First-principles data

| compound | space group | case | functional | result |
|---|---|---|---|---|
| rhombohedral Bi | R-3m | Sn substituting for Bi, 3.12% Sn | PBE | a-axis lattice constant 4.563 Å; lattice parameter c 12.23 Å; mean distance between the dopant and its 3 nearest neighbours 3.061 Å; relative change in volume per atom -0.197 % |
| TaW3Se4Te4 | P3m1 | - | r2SCAN+rVV10 | a-axis lattice constant 3.455 Å; lattice parameter c 27.26 Å |